- β-ZrF4(100) with one added ZrF4 unit, ligand transfer F* + Sn(acac)2 → acac* + SnF(acac), which hands acac to the added Zr atom (originally bonded to 6 F), 1.54 nm² cell: HSE06-D3(BJ)//r²SCAN+rVV10 (remark: not checked against measurements) reaction energy from the separated reactants to the separated products, in the surface's lowest form found -1.13 eV